{"formula": "InGaZnO4 (amorphous, low density, 4.75 g/cm³)", "case": "O atom (bonded to 1 In and 2 Zn; 2.97 Å from the defect) at an O vacancy holding one H (charge +1; as H on metal; the missing O was bonded to 1 Ga and 3 Zn; nearest metals Ga at 1.7 Å, Zn at 2.0 Å, Zn at 2.3 Å, Zn at 2.6 Å and Ga at 3.8 Å)", "xc": "LAK on r2SCAN geometries", "remark": "such values missed their lab check; a learned potential made the glass", "¹⁷O quadrupolar coupling constant C_Q [MHz]": 4.97}
{"formula": "otherwise H-covered 4H-SiC(0001) with bilayer steps", "case": "reaction H(g) + CH3* → CH4(g) (abstraction by a radical) at a surface C atom at a step's edge, a neighbouring C bears H, 2.62 nm² cell", "xc": "ωB97M-V//r2SCAN+rVV10", "remark": "not checked against measurements", "ΔE_rxn from the separated reactants to the separated products [eV]": -1.22}
{"formula": "TiN (100), bare", "case": "reaction [C2H3O2]* + Zr(NMe2)4 → NMe2* + [C2H3O2]Zr(NMe2)3* (Zr(NMe2)4 = tetrakis(dimethylamido)zirconium) at a full inhibitor layer of acetic acid (bound by AcOH → C2H3O2* + ½ H2; 5.6 per nm²), less one molecule per cell,, slab cell with a surface area of 1.78 nm²", "xc": "rev-vdW-DF2//r2SCAN+rVV10", "remark": "not checked against measurements; the top may be a constrained point on the way into the layer", "TS energy relative to separated reactants [eV]": -0.20}
{"formula": "hexagonal Zr (zirconium)", "sg": "P6_3/mmc, hexagonal", "case": "substitutional Mg solute on the Zr site at the (0001) deformation fault (I2)", "xc": "PBEsol on r2SCAN geometries", "remark": "not checked against measurements", "segregation energy at the site closest to the fault plane (negative = bound) [eV]": 0.001, "segregation energy at the lowest-energy site near the fault (negative = bound) [eV]": -0.070}
{"formula": "rutile titanium dioxide", "sg": "P4_2/mnm, tetragonal", "case": "point defect Ag(i), atoms exchanged with reservoirs of the pure elements", "xc": "r2SCAN with HSE06 band edges", "remark": "a lower state may be missing; the guest may have taken a host atom's site; not checked against measurements", "formation energy (E_F = E_g/2) [eV]": 3.27, "thermodynamically stable charge state at E_F = E_VBM + E_g/2 [e]": 1}
{"formula": "La-doped wurtzite GaN with La on 33.3% of cation sites", "case": "(0001) film, in-plane biaxial strain -2%, a single quasi-random Ga32La16N48 configuration", "xc": "r2SCAN+rVV10", "volume/cation [Å³]": 27.53, "unit-cell c/a ratio": 1.672, "u_avg (wurtzite internal parameter)": 0.3719, "average biaxial film stress σ_f (compressive negative) [GPa]": -3.9}
{"formula": "otherwise clean Si(001)-2×1", "case": "reaction Cl* + H* → HCl(g) (recombinative desorption) at the two atoms of one dimer (Ge-Cl and Ge-H), 2.36 nm² cell", "xc": "HSE06-D3(BJ)//r2SCAN+rVV10", "remark": "not checked against measurements", "overall reaction energy, products separated [eV]": 1.93, "reaction energy to the adsorbed products, before desorption [eV]": 1.57, "desorption energy of the gas-phase product [eV]": 0.36}
{"formula": "diamond-cubic Ge", "sg": "Fd-3m", "case": "P on Ge's site next to interstitial F, at the measured lattice, charge 0, atom: F with 4 Ge at 2.06 to 2.52 Å, part of the defect", "xc": "PBEsol ΔSCF on r2SCAN geometries", "remark": "such values missed their lab check, which had only other elements; one k-point can split like atoms by about 0.3 eV", "F 1s XPS chemical shift vs. interstitial F (q = -1) [eV]": 0.77}